First-principles data

- low-cristobalite SiO₂(101) carrying 4.9 single (Q³) SiOH groups per 100 Å², reaction O-H* + Al(iBu)3 → O-Al(iBu)2* + isobutane (first ligand exchange), cell area 1.63 nm²: RPBE//r2SCAN+rVV10 (remark: r2SCAN+rVV10 missed its lab check on barriers) transition-state energy above the adsorbed reactants 0.41 eV, relative energy of the TS (separated reactants = 0) 0.73 eV, reverse barrier from the adsorbed products 2.11 eV, effective activation barrier E_eff (maximum height of any state above any preceding state, desorption included) 0.73 eV
- orthorhombic HfO₂ [Pca2₁], Mg(Hf)-Ta(Hf), most favourable atomic arrangement for each defect charge: DD-r2SCAN (remark: the supercell may bias an open shell's anisotropy; not checked against measurements) lowest principal elastic dipole moment at charge -2 and E_F = E_v (positive sign: defect expands the lattice) -3.0 eV, elastic dipole tensor, middle principal component, q = -2, E_F at VBM, positive if the defect expands the lattice 3.3 eV, elastic dipole tensor, max. principal value (q = -2, E_F at VBM, > 0 for expansion) 6.8 eV